Relaxed structures from a DFT study of the etch step (*O)SiF3 + HF(g) + HF(g) → *OH + HF(g) + SiF4(g) (HF breaking the last Si-O back bond, with a second HF as the proton's relay; once the site has reacted with 2 HF) on amorphous SiO2 with 1.4 free OH per nm²

They can include metastable forms, forms that only their symmetry keeps from distorting, and reference structures, such as a clean host or a free molecule. Many lattices were held, and may come from another functional. Learned potentials proposed many of the starting structures, and made any amorphous part.

A slab (3 F, 9 H, 57 O and 29 Si atoms), relaxed in r2SCAN+rVV10 with the first 34 atoms held:
98
Lattice="12.0481 0 0 -0.1842 12.0409 0 0 0 27.5" pbc="T T F"
H 6.495 8.504 6
H 1.397 2.37 6.221
H 5.891 4.253 6.189
H 11.44 11.547 6.235
O 0.269 11.591 6.618
O 0.771 2.226 6.933
O 8.161 3.645 7.092
H 10.633 4.226 7.212
Si 6.606 3.958 7.436
Si 6.571 8.685 7.449
Si 0.771 0.764 7.654
O 7.192 10.182 7.743
H 2.94 4.14 7.884
Si 9.444 3.98 8.027
O 5.941 2.668 8.148
O 7.549 7.546 8.092
O 5.076 8.57 8.086
O 2.237 0.405 8.21
O 6.488 5.182 8.481
O 9.145 0.083 8.704
O 11.695 0.874 8.784
O 9.067 5.368 8.81
O 3.884 10.753 8.875
O 9.703 2.679 8.951
Si 7.654 6.183 8.968
Si 7.948 10.878 9
Si 3.326 0.06 9.347
Si 10.2 1.178 9.301
Si 4.285 9.267 9.312
O 8.806 9.659 9.647
O 2.968 8.441 9.835
O 6.863 11.426 10.101
O 5.329 9.28 10.562
O 2.308 11.819 10.685
Si 3.037 4.289 9.376
O 4.467 1.139 9.631
Si 5.36 2.46 9.622
O 3.098 5.881 9.565
O 4.413 3.695 10.028
O 1.812 3.65 10.235
O 6.678 2.343 10.546
O 7.327 6.409 10.539
Si 2.888 7.049 10.634
O 10.342 1.043 10.883
Si 9.116 9.452 11.262
O 1.467 6.918 11.35
O 9.071 3.189 11.597
O 11.726 3.166 11.662
O 4.149 7.092 11.681
O 10.556 10.027 11.681
Si 7.044 11.526 11.704
Si 7.662 2.447 11.79
Si 1.278 3.347 11.751
O 9.004 7.898 11.758
Si 10.42 2.292 11.929
Si 5.036 8.448 11.943
Si 7.661 6.991 12.01
O 7.965 10.268 12.071
Si 1.967 0.288 12.153
O 8.108 0.852 12.185
O 1.949 1.933 12.238
H 10.786 6.806 12.471
O 6.446 7.945 12.528
O 0.288 11.784 12.482
O 11.342 6.033 12.634
O 5.719 11.774 12.589
O 1.53 4.671 12.702
Si 0.899 6.205 12.703
O 4.201 9.388 12.913
O 6.848 3.016 13.024
Si 11.222 10.718 13.013
O 7.779 5.841 13.154
O 2.811 11.698 13.238
O 10.296 1.645 13.37
H 4.928 5.99 13.351
O -0.052 9.522 13.792
O 1.334 7.218 13.905
O 10.003 11.352 13.91
Si 9.096 0.583 13.955
Si 3.534 10.431 13.953
O 5.276 5.625 14.171
Si 5.957 11.977 14.249
O 7.55 11.632 14.389
Si 6.849 5.525 14.496
F 8.735 8.54 14.535
Si 7.077 2.608 14.598
Si 1.066 8.673 14.63
O 2.429 9.562 14.749
O 5.919 1.462 14.818
O 4.779 11.026 14.849
O 8.487 1.866 14.867
O 7.057 4.085 15.257
O 7.321 6.624 15.605
Si 8.321 7.828 15.875
O 0.581 8.444 16.149
H 11.837 7.927 16.319
F 9.666 7.331 16.53
F 7.674 8.878 16.833

A slab (5 F, 11 H, 57 O and 29 Si atoms), relaxed in r2SCAN+rVV10 with the first 34 atoms held:
102
Lattice="12.0481 0 0 -0.1842 12.0409 0 0 0 27.5" pbc="T T F"
H 6.495 8.504 6
H 1.397 2.37 6.221
H 5.891 4.253 6.189
H 11.44 11.547 6.235
O 0.269 11.591 6.618
O 0.771 2.226 6.933
O 8.161 3.645 7.092
H 10.633 4.226 7.212
Si 6.606 3.958 7.436
Si 6.571 8.685 7.449
Si 0.771 0.764 7.654
O 7.192 10.182 7.743
H 2.94 4.14 7.884
Si 9.444 3.98 8.027
O 5.941 2.668 8.148
O 7.549 7.546 8.092
O 5.076 8.57 8.086
O 2.237 0.405 8.21
O 6.488 5.182 8.481
O 9.145 0.083 8.704
O 11.695 0.874 8.784
O 9.067 5.368 8.81
O 3.884 10.753 8.875
O 9.703 2.679 8.951
Si 7.654 6.183 8.968
Si 7.948 10.878 9
Si 3.326 0.06 9.347
Si 10.2 1.178 9.301
Si 4.285 9.267 9.312
O 8.806 9.659 9.647
O 2.968 8.441 9.835
O 6.863 11.426 10.101
O 5.329 9.28 10.562
O 2.308 11.819 10.685
Si 3.032 4.29 9.373
O 4.467 1.139 9.63
Si 5.356 2.464 9.621
O 3.098 5.883 9.56
O 4.406 3.697 10.026
O 1.805 3.653 10.229
O 6.672 2.363 10.546
O 7.327 6.421 10.537
Si 2.884 7.048 10.63
O 10.349 1.051 10.883
O 1.462 6.911 11.344
Si 9.114 9.458 11.266
O 9.07 3.199 11.591
O 11.725 3.176 11.666
Si 1.278 3.35 11.747
O 4.144 7.091 11.681
O 10.555 10.032 11.683
Si 7.045 11.534 11.704
Si 7.664 2.451 11.784
O 8.993 7.911 11.791
Si 10.417 2.302 11.927
Si 5.027 8.451 11.943
Si 7.652 6.999 12.009
O 7.963 10.273 12.072
Si 1.968 0.291 12.152
O 8.105 0.861 12.164
O 1.947 1.935 12.232
O 6.433 7.942 12.539
O 0.293 11.781 12.484
H 10.795 6.811 12.619
O 5.72 11.772 12.593
O 1.545 4.67 12.697
O 11.358 6.029 12.662
Si 0.913 6.203 12.707
O 4.182 9.398 12.895
O 6.857 3.015 13.028
Si 11.222 10.721 13.017
O 7.766 5.835 13.145
O 2.817 11.713 13.238
H 4.855 5.948 13.252
O 10.291 1.657 13.369
O -0.062 9.522 13.8
O 1.379 7.224 13.894
Si 3.531 10.436 13.947
O 10.013 11.364 13.914
Si 9.106 0.592 13.969
O 5.211 5.507 14.034
Si 5.966 11.97 14.253
Si 6.77 5.478 14.419
O 7.562 11.65 14.371
Si 7.077 2.599 14.601
Si 1.061 8.672 14.612
O 2.415 9.579 14.741
O 5.921 1.454 14.823
O 4.778 11.02 14.848
O 8.492 1.877 14.881
F 8.872 8.493 14.91
O 7.019 4.088 15.248
O 7.074 6.682 15.519
F 9.606 6.212 15.685
H 5.573 7.496 15.708
F 4.827 8.079 15.77
Si 8.519 7.328 15.895
O 0.437 8.41 16.078
H 5.867 9.385 16.261
F 6.744 9.649 16.463
H 0.888 7.798 16.664
F 8.564 7.776 17.385

A slab (5 F, 11 H, 57 O and 29 Si atoms), relaxed in r2SCAN+rVV10 with the first 34 atoms held:
102
Lattice="12.0481 0 0 -0.1842 12.0409 0 0 0 27.5" pbc="T T F"
H 6.495 8.504 6
H 1.397 2.37 6.221
H 5.891 4.253 6.189
H 11.44 11.547 6.235
O 0.269 11.591 6.618
O 0.771 2.226 6.933
O 8.161 3.645 7.092
H 10.633 4.226 7.212
Si 6.606 3.958 7.436
Si 6.571 8.685 7.449
Si 0.771 0.764 7.654
O 7.192 10.182 7.743
H 2.94 4.14 7.884
Si 9.444 3.98 8.027
O 5.941 2.668 8.148
O 7.549 7.546 8.092
O 5.076 8.57 8.086
O 2.237 0.405 8.21
O 6.488 5.182 8.481
O 9.145 0.083 8.704
O 11.695 0.874 8.784
O 9.067 5.368 8.81
O 3.884 10.753 8.875
O 9.703 2.679 8.951
Si 7.654 6.183 8.968
Si 7.948 10.878 9
Si 3.326 0.06 9.347
Si 10.2 1.178 9.301
Si 4.285 9.267 9.312
O 8.806 9.659 9.647
O 2.968 8.441 9.835
O 6.863 11.426 10.101
O 5.329 9.28 10.562
O 2.308 11.819 10.685
Si 3.035 4.289 9.374
O 4.466 1.138 9.632
Si 5.358 2.461 9.621
O 3.099 5.882 9.555
O 4.411 3.695 10.028
O 1.808 3.655 10.232
O 6.681 2.334 10.536
O 7.327 6.42 10.538
Si 2.878 7.045 10.626
O 10.344 1.05 10.885
O 1.46 6.91 11.342
Si 9.118 9.446 11.267
O 9.061 3.191 11.598
O 11.718 3.18 11.661
Si 1.271 3.359 11.75
O 4.143 7.085 11.673
O 10.556 10.026 11.689
Si 7.048 11.52 11.701
Si 7.658 2.441 11.783
O 8.996 7.898 11.779
Si 10.415 2.303 11.93
Si 5.032 8.439 11.933
Si 7.654 6.989 12.019
O 7.963 10.262 12.073
Si 1.968 0.298 12.151
O 8.106 0.846 12.185
O 1.934 1.939 12.232
O 6.432 7.94 12.534
O 0.31 11.758 12.506
H 10.784 6.816 12.587
O 5.719 11.762 12.588
O 1.533 4.677 12.699
O 11.349 6.036 12.652
Si 0.903 6.214 12.712
O 4.188 9.397 12.879
O 6.824 2.994 13.009
Si 11.22 10.706 13.031
O 7.737 5.816 13.145
H 4.82 5.901 13.146
O 2.854 11.747 13.228
O 10.289 1.659 13.374
O -0.081 9.508 13.827
O 5.156 5.452 13.933
O 1.359 7.24 13.891
Si 3.521 10.439 13.908
O 9.999 11.363 13.906
Si 9.095 0.594 13.955
Si 5.969 11.972 14.237
Si 6.697 5.475 14.389
O 7.552 11.63 14.395
Si 7.042 2.604 14.588
Si 1.068 8.676 14.649
F 8.595 8.331 14.673
O 2.421 9.596 14.71
O 5.894 1.441 14.81
O 4.808 10.965 14.842
O 8.458 1.876 14.856
O 6.957 4.089 15.226
O 6.929 6.698 15.49
H 6.19 7.327 15.646
H 5.187 9.5 15.695
F 9.19 6.031 15.919
F 5.134 8.587 15.943
Si 8.676 7.527 16.045
O 0.672 8.436 16.176
H 11.798 8.253 16.406
F 10.078 8.156 16.563
F 7.802 8.065 17.247

A slab (5 F, 11 H, 57 O and 29 Si atoms), relaxed in r2SCAN+rVV10 with the first 34 atoms held:
102
Lattice="12.0481 0 0 -0.1842 12.0409 0 0 0 27.5" pbc="T T F"
H 6.495 8.504 6
H 1.397 2.37 6.221
H 5.891 4.253 6.189
H 11.44 11.547 6.235
O 0.269 11.591 6.618
O 0.771 2.226 6.933
O 8.161 3.645 7.092
H 10.633 4.226 7.212
Si 6.606 3.958 7.436
Si 6.571 8.685 7.449
Si 0.771 0.764 7.654
O 7.192 10.182 7.743
H 2.94 4.14 7.884
Si 9.444 3.98 8.027
O 5.941 2.668 8.148
O 7.549 7.546 8.092
O 5.076 8.57 8.086
O 2.237 0.405 8.21
O 6.488 5.182 8.481
O 9.145 0.083 8.704
O 11.695 0.874 8.784
O 9.067 5.368 8.81
O 3.884 10.753 8.875
O 9.703 2.679 8.951
Si 7.654 6.183 8.968
Si 7.948 10.878 9
Si 3.326 0.06 9.347
Si 10.2 1.178 9.301
Si 4.285 9.267 9.312
O 8.806 9.659 9.647
O 2.968 8.441 9.835
O 6.863 11.426 10.101
O 5.329 9.28 10.562
O 2.308 11.819 10.685
Si 3.045 4.287 9.374
O 4.467 1.137 9.633
Si 5.364 2.457 9.622
O 3.106 5.881 9.555
O 4.419 3.692 10.03
O 1.816 3.653 10.229
O 6.693 2.319 10.528
O 7.325 6.419 10.537
Si 2.883 7.044 10.624
O 10.344 1.05 10.884
O 1.459 6.905 11.334
Si 9.116 9.439 11.263
O 9.065 3.19 11.602
O 11.727 3.177 11.654
Si 1.28 3.356 11.745
O 4.142 7.089 11.674
O 10.558 10.021 11.675
Si 7.049 11.518 11.703
Si 7.659 2.442 11.784
O 8.991 7.895 11.776
Si 10.421 2.304 11.928
Si 5.031 8.441 11.937
Si 7.65 6.979 12.024
Si 1.97 0.301 12.148
O 7.968 10.263 12.075
O 8.115 0.843 12.193
O 1.948 1.941 12.233
O 6.436 7.95 12.532
O 0.298 11.784 12.482
H 10.774 6.796 12.636
O 5.724 11.76 12.594
O 1.54 4.674 12.696
O 11.354 6.025 12.662
Si 0.906 6.205 12.701
O 4.177 9.39 12.89
O 6.808 2.986 12.998
Si 11.218 10.725 13.002
O 7.739 5.82 13.151
H 4.832 5.901 13.18
O 2.837 11.734 13.234
O 10.304 1.657 13.37
O -0.058 9.546 13.807
Si 9.088 0.603 13.934
O 5.173 5.425 13.945
O 1.37 7.239 13.878
Si 3.523 10.437 13.922
O 9.991 11.361 13.886
Si 5.969 11.976 14.246
Si 6.71 5.528 14.438
O 7.555 11.63 14.401
Si 7.041 2.622 14.579
F 9.285 8.335 14.603
Si 1.065 8.671 14.607
O 2.407 9.604 14.735
O 5.901 1.447 14.817
O 8.459 1.885 14.832
O 4.8 10.978 14.849
O 6.987 4.098 15.223
O 6.992 6.716 15.501
H 6.24 7.268 15.768
H 5.153 9.419 15.845
F 4.961 8.523 16.043
O 0.523 8.281 16.075
Si 9.074 8.698 16.11
F 7.655 9.303 16.363
F 10.114 9.817 16.493
H 0.202 8.988 16.64
F 9.356 7.479 17.036

A slab (5 F, 11 H, 57 O and 29 Si atoms), relaxed in r2SCAN+rVV10 with the first 34 atoms held:
102
Lattice="12.0481 0 0 -0.1842 12.0409 0 0 0 27.5" pbc="T T F"
H 6.495 8.504 6
H 1.397 2.37 6.221
H 5.891 4.253 6.189
H 11.44 11.547 6.235
O 0.269 11.591 6.618
O 0.771 2.226 6.933
O 8.161 3.645 7.092
H 10.633 4.226 7.212
Si 6.606 3.958 7.436
Si 6.571 8.685 7.449
Si 0.771 0.764 7.654
O 7.192 10.182 7.743
H 2.94 4.14 7.884
Si 9.444 3.98 8.027
O 5.941 2.668 8.148
O 7.549 7.546 8.092
O 5.076 8.57 8.086
O 2.237 0.405 8.21
O 6.488 5.182 8.481
O 9.145 0.083 8.704
O 11.695 0.874 8.784
O 9.067 5.368 8.81
O 3.884 10.753 8.875
O 9.703 2.679 8.951
Si 7.654 6.183 8.968
Si 7.948 10.878 9
Si 3.326 0.06 9.347
Si 10.2 1.178 9.301
Si 4.285 9.267 9.312
O 8.806 9.659 9.647
O 2.968 8.441 9.835
O 6.863 11.426 10.101
O 5.329 9.28 10.562
O 2.308 11.819 10.685
Si 3.045 4.287 9.373
O 4.467 1.137 9.633
Si 5.364 2.457 9.622
O 3.107 5.88 9.555
O 4.418 3.692 10.03
O 1.815 3.651 10.227
O 6.693 2.321 10.528
O 7.326 6.419 10.538
Si 2.882 7.044 10.624
O 10.343 1.049 10.884
O 1.457 6.904 11.33
Si 9.115 9.44 11.264
O 9.066 3.19 11.601
O 11.728 3.174 11.652
Si 1.28 3.355 11.743
O 4.139 7.09 11.676
O 10.557 10.022 11.677
Si 7.048 11.52 11.703
Si 7.659 2.444 11.784
O 8.989 7.897 11.779
Si 10.421 2.304 11.928
Si 5.032 8.441 11.937
Si 7.65 6.979 12.025
Si 1.97 0.301 12.148
O 7.968 10.265 12.076
O 8.114 0.845 12.192
O 1.949 1.941 12.232
O 6.436 7.949 12.532
O 0.298 11.785 12.482
O 5.723 11.762 12.594
O 1.541 4.674 12.692
O 11.353 6.023 12.662
Si 0.906 6.204 12.698
H 10.773 6.794 12.661
O 4.18 9.391 12.891
O 6.809 2.99 12.997
Si 11.219 10.726 13.003
O 7.739 5.821 13.153
H 4.833 5.911 13.192
O 2.835 11.731 13.234
O 10.304 1.656 13.37
O -0.054 9.548 13.808
Si 9.089 0.604 13.936
O 1.371 7.238 13.873
Si 3.524 10.437 13.923
O 9.991 11.361 13.89
O 5.174 5.436 13.957
Si 5.969 11.979 14.245
Si 6.714 5.533 14.444
O 7.555 11.634 14.401
Si 7.042 2.625 14.578
F 9.332 8.297 14.621
Si 1.068 8.669 14.604
O 2.411 9.601 14.736
O 5.9 1.451 14.814
O 8.46 1.888 14.832
O 4.801 10.98 14.85
O 6.988 4.1 15.225
O 7.005 6.718 15.506
H 6.258 7.269 15.785
H 5.155 9.436 15.86
O 0.529 8.274 16.072
F 4.98 8.541 16.079
Si 9.105 8.689 16.119
F 7.687 9.307 16.343
F 10.146 9.807 16.498
H 0.229 8.982 16.647
F 9.363 7.482 17.068

A slab (5 F, 11 H, 57 O and 29 Si atoms), relaxed in r2SCAN+rVV10 with the first 34 atoms held:
102
Lattice="12.0481 0 0 -0.1842 12.0409 0 0 0 27.5" pbc="T T F"
H 6.495 8.504 6
H 1.397 2.37 6.221
H 5.891 4.253 6.189
H 11.44 11.547 6.235
O 0.269 11.591 6.618
O 0.771 2.226 6.933
O 8.161 3.645 7.092
H 10.633 4.226 7.212
Si 6.606 3.958 7.436
Si 6.571 8.685 7.449
Si 0.771 0.764 7.654
O 7.192 10.182 7.743
H 2.94 4.14 7.884
Si 9.444 3.98 8.027
O 5.941 2.668 8.148
O 7.549 7.546 8.092
O 5.076 8.57 8.086
O 2.237 0.405 8.21
O 6.488 5.182 8.481
O 9.145 0.083 8.704
O 11.695 0.874 8.784
O 9.067 5.368 8.81
O 3.884 10.753 8.875
O 9.703 2.679 8.951
Si 7.654 6.183 8.968
Si 7.948 10.878 9
Si 3.326 0.06 9.347
Si 10.2 1.178 9.301
Si 4.285 9.267 9.312
O 8.806 9.659 9.647
O 2.968 8.441 9.835
O 6.863 11.426 10.101
O 5.329 9.28 10.562
O 2.308 11.819 10.685
Si 3.036 4.292 9.373
O 4.47 1.138 9.631
Si 5.357 2.463 9.622
O 3.106 5.883 9.566
O 4.41 3.697 10.027
O 1.809 3.646 10.222
O 7.321 6.414 10.536
O 6.668 2.361 10.559
Si 2.883 7.049 10.635
O 10.342 1.044 10.883
O 1.459 6.903 11.342
Si 9.118 9.461 11.263
O 9.081 3.197 11.588
O 11.737 3.163 11.664
Si 1.29 3.346 11.744
O 4.139 7.1 11.691
O 10.555 10.042 11.681
Si 7.044 11.535 11.704
Si 7.672 2.457 11.786
O 8.997 7.913 11.76
Si 10.427 2.295 11.925
Si 5.033 8.452 11.949
Si 7.668 7 11.999
O 7.965 10.278 12.073
Si 1.964 0.29 12.15
O 8.104 0.864 12.181
O 1.962 1.934 12.231
O 6.441 7.931 12.539
O 0.281 11.801 12.477
O 5.721 11.785 12.592
O 1.559 4.666 12.688
O 11.359 5.99 12.657
Si 0.91 6.195 12.707
H 10.782 6.744 12.824
O 4.22 9.4 12.93
O 6.887 3.04 13.039
Si 11.232 10.719 13.013
O 7.803 5.839 13.132
O 2.799 11.693 13.234
H 4.915 5.887 13.32
O 10.291 1.651 13.367
O -0.029 9.527 13.777
O 1.356 7.222 13.89
O 10.015 11.352 13.92
Si 9.113 0.579 13.965
Si 3.53 10.438 13.962
O 5.295 5.474 14.104
Si 5.957 11.985 14.251
O 7.553 11.646 14.389
Si 6.862 5.524 14.451
Si 7.114 2.596 14.595
F 8.725 8.551 14.579
Si 1.071 8.667 14.632
O 5.939 1.481 14.82
O 2.433 9.563 14.761
O 8.515 1.861 14.899
O 4.756 11.073 14.854
O 7.165 4.097 15.268
O 7.265 6.624 15.57
F 10.416 6.556 15.736
Si 7.783 8.125 15.761
F 6.554 9.099 15.769
O 0.557 8.408 16.131
H 10.056 5.787 16.162
H 11.88 7.779 16.24
H 8.469 4.342 16.29
F 9.263 4.557 16.772
F 8.533 8.28 17.121

A slab (5 F, 11 H, 57 O and 29 Si atoms), relaxed in r2SCAN+rVV10 with the first 34 atoms held:
102
Lattice="12.0481 0 0 -0.1842 12.0409 0 0 0 27.5" pbc="T T F"
H 6.495 8.504 6
H 1.397 2.37 6.221
H 5.891 4.253 6.189
H 11.44 11.547 6.235
O 0.269 11.591 6.618
O 0.771 2.226 6.933
O 8.161 3.645 7.092
H 10.633 4.226 7.212
Si 6.606 3.958 7.436
Si 6.571 8.685 7.449
Si 0.771 0.764 7.654
O 7.192 10.182 7.743
H 2.94 4.14 7.884
Si 9.444 3.98 8.027
O 5.941 2.668 8.148
O 7.549 7.546 8.092
O 5.076 8.57 8.086
O 2.237 0.405 8.21
O 6.488 5.182 8.481
O 9.145 0.083 8.704
O 11.695 0.874 8.784
O 9.067 5.368 8.81
O 3.884 10.753 8.875
O 9.703 2.679 8.951
Si 7.654 6.183 8.968
Si 7.948 10.878 9
Si 3.326 0.06 9.347
Si 10.2 1.178 9.301
Si 4.285 9.267 9.312
O 8.806 9.659 9.647
O 2.968 8.441 9.835
O 6.863 11.426 10.101
O 5.329 9.28 10.562
O 2.308 11.819 10.685
Si 3.036 4.294 9.374
O 4.469 1.138 9.63
Si 5.357 2.462 9.621
O 3.111 5.885 9.565
O 4.407 3.694 10.03
O 1.806 3.663 10.231
O 6.673 2.361 10.547
O 7.334 6.401 10.544
Si 2.89 7.05 10.635
O 10.348 1.049 10.882
O 1.463 6.909 11.339
Si 9.122 9.458 11.263
O 9.07 3.197 11.6
O 11.722 3.181 11.659
Si 1.275 3.353 11.746
O 4.142 7.098 11.693
O 10.562 10.032 11.678
Si 7.05 11.53 11.705
Si 7.663 2.45 11.786
O 9.006 7.903 11.766
Si 10.42 2.299 11.926
Si 5.034 8.454 11.948
Si 7.663 7 12.007
O 7.974 10.274 12.072
Si 1.971 0.293 12.152
O 8.107 0.861 12.166
O 1.945 1.94 12.23
H 10.801 6.83 12.527
O 6.449 7.947 12.521
O 0.299 11.78 12.487
O 5.73 11.766 12.6
O 1.537 4.673 12.703
O 11.351 6.047 12.657
Si 0.908 6.209 12.703
O 4.206 9.395 12.923
O 6.852 3.022 13.026
Si 11.234 10.71 13.016
O 7.783 5.843 13.157
O 2.83 11.722 13.227
O 10.306 1.648 13.365
H 5.003 5.92 13.567
O -0.047 9.503 13.78
O 1.376 7.22 13.896
O 10.025 11.356 13.917
Si 9.12 0.584 13.967
Si 3.537 10.45 13.954
Si 5.975 11.967 14.261
O 5.424 5.956 14.436
O 7.574 11.652 14.381
Si 7.096 2.596 14.594
Si 7.019 5.564 14.591
F 9.101 8.489 14.637
Si 1.081 8.674 14.624
O 2.409 9.608 14.738
O 5.94 1.459 14.825
O 8.513 1.878 14.871
O 4.768 11.052 14.857
O 7.066 4.076 15.254
H 4.843 7.097 15.304
O 7.656 6.55 15.697
F 6.745 9.173 15.675
F 4.589 7.878 15.814
H 5.902 8.762 15.819
Si 8.865 7.58 15.895
F 10.207 6.736 16.009
O 0.594 8.414 16.136
H -0.029 7.698 16.291
F 8.774 8.38 17.228

A slab (5 F, 11 H, 57 O and 29 Si atoms), relaxed in r2SCAN+rVV10 with the first 34 atoms held:
102
Lattice="12.0481 0 0 -0.1842 12.0409 0 0 0 27.5" pbc="T T F"
H 6.495 8.504 6
H 1.397 2.37 6.221
H 5.891 4.253 6.189
H 11.44 11.547 6.235
O 0.269 11.591 6.618
O 0.771 2.226 6.933
O 8.161 3.645 7.092
H 10.633 4.226 7.212
Si 6.606 3.958 7.436
Si 6.571 8.685 7.449
Si 0.771 0.764 7.654
O 7.192 10.182 7.743
H 2.94 4.14 7.884
Si 9.444 3.98 8.027
O 5.941 2.668 8.148
O 7.549 7.546 8.092
O 5.076 8.57 8.086
O 2.237 0.405 8.21
O 6.488 5.182 8.481
O 9.145 0.083 8.704
O 11.695 0.874 8.784
O 9.067 5.368 8.81
O 3.884 10.753 8.875
O 9.703 2.679 8.951
Si 7.654 6.183 8.968
Si 7.948 10.878 9
Si 3.326 0.06 9.347
Si 10.2 1.178 9.301
Si 4.285 9.267 9.312
O 8.806 9.659 9.647
O 2.968 8.441 9.835
O 6.863 11.426 10.101
O 5.329 9.28 10.562
O 2.308 11.819 10.685
Si 3.031 4.293 9.371
O 3.084 5.884 9.548
O 4.468 1.14 9.634
Si 5.353 2.468 9.622
O 4.406 3.701 10.024
O 1.811 3.642 10.229
O 7.333 6.4 10.541
O 6.658 2.37 10.572
Si 2.891 7.047 10.628
O 10.342 1.038 10.882
O 1.468 6.901 11.343
Si 9.124 9.454 11.262
O 9.083 3.193 11.592
O 11.739 3.154 11.669
Si 1.292 3.34 11.748
O 4.15 7.095 11.656
O 10.565 10.028 11.682
Si 7.049 11.531 11.702
Si 7.672 2.457 11.79
O 9.006 7.904 11.76
Si 10.428 2.289 11.924
Si 5.038 8.427 11.944
Si 7.665 6.998 12.002
O 7.983 10.285 12.074
Si 1.974 0.284 12.154
O 8.102 0.864 12.182
O 1.965 1.929 12.243
O 6.465 7.957 12.527
O 0.292 11.79 12.484
O 5.729 11.778 12.598
O 1.553 4.657 12.702
O 11.366 6 12.652
Si 0.919 6.192 12.702
H 10.793 6.776 12.676
O 4.229 9.383 12.93
Si 11.245 10.704 13.013
O 6.906 3.042 13.059
O 7.81 5.848 13.155
O 2.813 11.685 13.236
O 10.296 1.638 13.365
O -0.015 9.513 13.777
O 1.373 7.206 13.898
O 10.032 11.338 13.926
Si 9.129 0.562 13.968
Si 3.546 10.424 13.956
O 5.4 5.673 14.146
Si 5.971 11.973 14.254
O 7.568 11.634 14.391
Si 6.96 5.542 14.522
Si 7.145 2.579 14.605
F 8.875 8.522 14.594
Si 1.087 8.656 14.631
O 5.962 1.471 14.831
H 4.716 5.516 14.801
O 2.447 9.556 14.764
O 8.54 1.84 14.916
O 4.773 11.056 14.857
O 7.213 4.076 15.296
O 7.464 6.59 15.653
F 10.504 6.477 15.804
Si 7.964 8.107 15.802
F 6.717 9.059 15.822
O 0.58 8.396 16.134
H 10.148 5.693 16.204
H 11.919 7.749 16.246
H 8.563 4.245 16.301
F 9.37 4.423 16.774
F 8.734 8.301 17.146

A slab (5 F, 11 H, 57 O and 29 Si atoms), relaxed in r2SCAN+rVV10 with the first 34 atoms held:
102
Lattice="12.0481 0 0 -0.1842 12.0409 0 0 0 27.5" pbc="T T F"
H 6.495 8.504 6
H 1.397 2.37 6.221
H 5.891 4.253 6.189
H 11.44 11.547 6.235
O 0.269 11.591 6.618
O 0.771 2.226 6.933
O 8.161 3.645 7.092
H 10.633 4.226 7.212
Si 6.606 3.958 7.436
Si 6.571 8.685 7.449
Si 0.771 0.764 7.654
O 7.192 10.182 7.743
H 2.94 4.14 7.884
Si 9.444 3.98 8.027
O 5.941 2.668 8.148
O 7.549 7.546 8.092
O 5.076 8.57 8.086
O 2.237 0.405 8.21
O 6.488 5.182 8.481
O 9.145 0.083 8.704
O 11.695 0.874 8.784
O 9.067 5.368 8.81
O 3.884 10.753 8.875
O 9.703 2.679 8.951
Si 7.654 6.183 8.968
Si 7.948 10.878 9
Si 3.326 0.06 9.347
Si 10.2 1.178 9.301
Si 4.285 9.267 9.312
O 8.806 9.659 9.647
O 2.968 8.441 9.835
O 6.863 11.426 10.101
O 5.329 9.28 10.562
O 2.308 11.819 10.685
Si 3.04 4.289 9.374
O 4.465 1.14 9.633
Si 5.36 2.461 9.622
O 3.085 5.881 9.552
O 4.416 3.698 10.026
O 1.819 3.645 10.237
O 6.681 2.336 10.54
O 7.341 6.39 10.547
Si 2.899 7.047 10.628
O 10.345 1.042 10.883
O 1.471 6.916 11.344
Si 9.119 9.444 11.262
O 9.071 3.193 11.597
O 11.724 3.173 11.645
Si 1.276 3.344 11.747
O 4.155 7.091 11.657
O 10.566 10.008 11.69
Si 7.05 11.528 11.703
Si 7.66 2.454 11.786
O 9.011 7.89 11.757
Si 10.42 2.298 11.922
Si 5.045 8.424 11.94
Si 7.66 6.984 12.018
O 7.985 10.282 12.072
Si 1.975 0.283 12.154
O 8.112 0.859 12.188
O 1.934 1.927 12.244
H 10.786 6.803 12.414
O 6.477 7.978 12.507
O 0.31 11.749 12.5
O 11.342 6.046 12.64
O 5.729 11.781 12.593
O 1.52 4.665 12.705
Si 0.9 6.198 12.685
O 4.22 9.38 12.913
O 6.839 3.03 13.012
Si 11.214 10.714 13.019
O 7.793 5.861 13.19
O 2.838 11.705 13.228
O 10.313 1.646 13.362
O -0.091 9.515 13.849
Si 9.098 0.597 13.942
O 1.336 7.22 13.896
Si 3.573 10.44 13.935
O 10.004 11.36 13.91
Si 5.97 11.995 14.252
O 7.56 11.647 14.396
O 5.45 6.009 14.456
Si 7.085 2.63 14.582
Si 6.992 5.613 14.623
F 8.869 8.6 14.55
Si 1.096 8.686 14.576
O 2.435 9.586 14.722
O 5.932 1.481 14.818
O 8.496 1.888 14.843
O 4.791 11.045 14.853
H 5.075 6.702 15.027
O 7.079 4.099 15.249
O 7.756 6.549 15.727
Si 8.668 7.83 15.904
F 4.698 8.068 15.985
O 0.71 8.432 16.157
F 10.121 7.407 16.382
H -0.112 7.966 16.362
H 3.961 8.097 16.6
F 8.107 8.812 16.979
H 1.912 8.242 17.057
F 2.756 8.119 17.533
